Calculated properties

- Mo6HfS14I4Br2Cl6 in C2/m: r2SCAN+rVV10 modulus of rigidity 9 GPa, modulus of elasticity 25 GPa